Simulation summary

At the r2SCAN+D3(BJ) level, rhombohedral AsBi3S6 (R3m) shows a volume of 24.6 Å³/atom.